Computed values

With HSE, we obtain for CaPoO3 (#161) a calculated least direct gap of 4.07 eV.